Computed values

Al$_2$Ru$_3$Ti (P$\bar{3}$m1); r2SCAN meta-GGA (remark: doubtful: it includes the strain energy of another functional's geometry); enthalpy of formation: -0.81 eV/atom
In4TeSe2S (R3m); PBE+D3(BJ); enthalpy of formation: -0.44 eV/atom
GaSSeTl (R3m); GGA-PBEsol; enthalpy of formation: -0.46 eV/atom
Cu$_2$GaO$_4$Sc (P$\bar{3}$m1); DFT-LDA; enthalpy of formation: -2.09 eV/atom
ordered Sc$_{0.8}$Al$_{0.2}$N (R$\bar{3}$m); PET-OMAD-S (machine-learned potential); enthalpy of formation: -1.92 eV/atom
BaAg2TiSe4 (I222); PET-MAD-S 1.6 (machine-learned potential); enthalpy of formation: -1.15 eV/atom
HfMgO$_5$Ti (Amm2); r2SCAN meta-GGA (remark: doubtful: it includes the strain energy of another functional's geometry); enthalpy of formation: -3.40 eV/atom
CSi$_3$ (P2$_1$/m); GGA-PBE; enthalpy of formation: 0.64 eV/atom